DFT results

monoclinic GaInBSb$_{3}$ (space group Cm, #8), ε = +2% along [010], all other strain components zero by optB88-vdW -> calculated E$_{gap}$ 0.00 eV
trigonal Al$_{2}$PAs (space group P3m1, #156) by GGA-PBEsol -> heat of formation -0.50 eV per atom
orthorhombic Zr$_{3}$HfO$_{8}$ (space group Amm2, #38), ε$_{biax}$ = -0.5% in the (001) plane by PET-OMat-S+D3(BJ) (machine-learned potential) -> V/N 11.1 Å³/atom
tetragonal MgCa$_{3}$O$_{4}$ (space group P4/mmm, #123) by LDA -> incompressibility 128 GPa
stishovite (SiO$_{2}$) (space group P4$_{2}$/mnm, #136) by rigid-ion Morse (force field) -> energy relative to the P1 phase 52.52 meV/atom
chalcopyrite AgInSe2 (space group I-42d) by LDA (remark: doubtful: it includes the strain energy of another functional's geometry) -> heat of formation -0.35 eV per atom; vs observed: formation enthalpy -241.8 kJ/mol
tetragonal HfPbO$_{3}$ (space group I4/m, #87) by GGA-PBE -> effective mass of electrons 0.40 m_e
monoclinic TiMo$_{2}$HfO$_{8}$ (space group P2/m, #10) by r2SCAN+D3(BJ) -> magnetization M 0.33 μ_B/atom
monoclinic SnBa$_{2}$GeF$_{12}$ (space group C2/m, #12) by BLYP -> V/N 16.0 Å³/atom
orthorhombic NiPtCoFe (space group Pmm2, #25) by GGA-PBE -> DOS near E$_{F}$ (about ±0.2 eV) 0.993 states/eV per atom, mean Fermi velocity ⟨v$_{F}$⟩ 2.833 10⁵ m/s, spin polarization near E$_{F}$ -60.82 %, largest on-site spin moment 2.753 μ_B
orthorhombic VAsO$_{5}$ (space group Pmn2$_{1}$, #31), ε$_{biax}$ = -1.5% in the (001) plane by PET-OMat-S+D3(BJ) (machine-learned potential) -> energy relative to the unstrained structure 1.471 meV/atom, half-trace of the in-plane stress tensor (compression negative) -1.141 GPa
tetragonal CrWHf$_{2}$N$_{2}$ (space group P4mm, #99) by PET-OMat-S (machine-learned potential) -> heat of formation -1.14 eV per atom
InGaMgO4 (space group R3m) by GGA-PBEsol -> frequency of the lowest Γ-point optical mode (negative values denote imaginary frequencies) 98.27 cm^-1, mean high-frequency relative permittivity 4.013, long-wavelength index of refraction (isotropic average) 2.003, birefringence (n$_{e}$ − n$_{o}$) -0.054
Bi2Te (space group P-3m1) by PBE+D3(BJ) -> density 9.019 g/cm^3, mean nearest-neighbor separation 3.113 Å, unit cell dimension a 4.345 Å, c 24.57 Å, average distance from the Te site to the atoms in its nearest-neighbour shell 3.221 Å
1T-HfS2 (space group P-3m1), -2% biaxial strain in the (0001) plane by PET-MAD-S 1.6+D3(BJ) (machine-learned potential) -> V/N 21.7 Å³/atom
orthorhombic NiNa$_{2}$As$_{2}$ (space group Cmcm, #63) by LDA -> heat of formation -0.33 eV per atom
monoclinic IrTi$_{3}$Si$_{4}$ (space group Pm, #6), ε_[001] = -3%, uniaxial by GGA-PBEsol -> V/N 14.0 Å³/atom
trigonal BiZnHgBr (space group P3m1, #156), fixed HgZnBiI cell by GGA-PBEsol -> DOS near E$_{F}$ (about ±0.2 eV) 0.214 states/eV per atom, mean Fermi velocity ⟨v$_{F}$⟩ 3.338 10⁵ m/s
rock salt PbSe by HSE -> calculated direct gap E$_{g}$,dir 0.692 eV; vs observed: smallest direct gap 0.29 eV (rocksalt, 300 K)
cubic InAu$_{4}$Sb (space group F$\bar{4}$3m, #216), under 2 GPa by SCAN -> V/N 19.8 Å³/atom
InP, ε$_{biax}$ = +2.4% in the (110) plane by PET-MAD-S 1.6 (machine-learned potential) -> energy relative to the unstrained structure 11.26 meV/atom, half-trace of the in-plane stress tensor (compression negative) 2.888 GPa
ScIn2GaO6 (space group R3) by LDA -> unit cell dimension a 5.288 Å, c 14.09 Å, density 6.430 g/cm^3, mean nearest-neighbor separation 2.014 Å, distance from indium to the closest atom in its first coordination shell 2.091 Å, distance from In to its farthest first-shell neighbor 2.258 Å
NbFeSe$_{4}$, freestanding sheet by GGA-PBEsol -> unit cell dimension a 3.362 Å, lattice parameter b 5.524 Å, mean nearest-neighbor separation 2.423 Å, height difference Δz between the highest and lowest atoms 3.386 Å
ε-Ti2N (space group P42/mnm), -1.6% biaxial strain in the (001) plane by LDA -> calculated E$_{gap}$ 0.00 eV